DFT results

r²SCAN+rVV10 gives cubic zinc indium phosphide ZnIn<sub>3</sub>P<sub>4</sub> in P-43m a net magnetic moment μ of 0.00 Bohr magnetons per atom.

DFT-r2SCAN predicts that scheelite-type strontium tungstate has a net magnetic moment μ of 0.00 Bohr magnetons per atom.

r²SCAN+rVV10 predicts that trigonal indium gallium hafnium selenide InGa<sub>2</sub>Hf<sub>3</sub>Se<sub>9</sub> in P-31m has a modulus of rigidity of 22 GPa and a Young's modulus (Y) of 53 GPa.

a fit to the RPA's screening (on r²SCAN's bands) gives perovskite cadmium hafnate a screening wavenumber of 1.45 Å⁻¹.

DFT-r2SCAN predicts that LiCdInI4 in Pnma has a mass density of 4.95 g/cm³, an energy relative to the most stable decomposition products of 28 meV atom⁻¹ and a cohesive energy (E<sub>coh</sub>) of 2.27 eV/atom.

DFT-HSE06 predicts that skutterudite Sn3Ir2S3 in R-3 has a computed smallest direct gap of 1.37 eV.

DFT-r2SCAN predicts that triclinic Sc<sub>4</sub>SeS<sub>4</sub> in P-1 has a net magnetic moment μ of 0.00 Bohr magnetons per atom.

r²SCAN+rVV10 gives rhombohedral NaYS<sub>2</sub> (sodium yttrium sulfide) in R-3m a net magnetic moment μ of 0.00 Bohr magnetons per atom.

r²SCAN+rVV10 predicts that a (1 0 1)-oriented tetragonal rhodium copper zinc antimonide RhCuZn<sub>2</sub>Sb<sub>2</sub> surface in I-42d has a surface formation energy of 1.14 J m⁻².

DFT-r2SCAN gives a (1 1 0)-oriented cubic calcium gold antimonide CaAuSb surface in F-43m a surface formation energy of 0.73 J m⁻².

r²SCAN+rVV10 gives neutral Va<sub>Te</sub> in orthorhombic Y<sub>3</sub>GeTe<sub>2</sub> in Immm a change in net spin moment caused by a single vacancy of 0.00 μ_B.

DFT-r2SCAN gives a (1 0 0)-oriented cubic Th-Pd-Sn compound ThPdSn surface in F-43m a work function of 3.56 eV.

DFT-HSE06 predicts that triclinic Rb<sub>11</sub>La<sub>8</sub>Ta<sub>12</sub>O<sub>47</sub>(OH) in P1 has a computed smallest direct gap of 5.96 eV, a computed SOC-corrected band gap of 5.92 eV, a mass density of 5.52 g/cm³ and an energy relative to the most stable decomposition products of 54 meV atom⁻¹.

r²SCAN+U+rVV10 gives orthorhombic CuV<sub>2</sub>O<sub>6</sub> (copper metavanadate) in Pbcn (remark: the magnetic order is undecided) a net magnetic moment μ of 0.00 Bohr magnetons per atom.

r²SCAN+rVV10 predicts that CaY6ZrCON6 in P4/mmm has a heat of formation of -2.03 eV/atom.

DD-RSH-CAM with spin-orbit coupling gives rhombohedral magnesium tin oxide Mg<sub>2</sub>Sn<sub>3</sub>O<sub>8</sub> in R-3m a computed band-gap energy of 5.44 eV.